First-principles data

HSE06 gives a regular Si-Si bond with added F near the interface of Si4O5N2 on Si(001) (0.1 Å into the amorphous Si4O5N2 from interface 2) (remark: one site in one model; a lower state of another sort isn't counted; not checked against measurements) an energy gained on binding a free fluorine atom when the Fermi level lies at the valence band maximum of silicon of 4.07 eV.
HISS predicts that a V_O–F complex near the a-SiO₂/β-Ga₂O₃(2̄01) interface (distance into β-Ga₂O₃ from interface 1: 1.0 Å) (remark: one site in one model; not checked against measurements) has an E_b(F) at constant q = +1 (vs. free F atom, E_b > 0 means bound) of 6.96 eV, a binding energy (positive if bound) relative to a free F atom (Fermi level at the VBM of β-Ga2O3) of 2.27 eV, a binding energy (positive if bound) relative to a free F atom (Fermi level at mid-gap of β-Ga2O3) of 4.95 eV and a binding energy (positive if bound) relative to a free F atom (Fermi level at the CBM of β-Ga2O3) of 5.82 eV.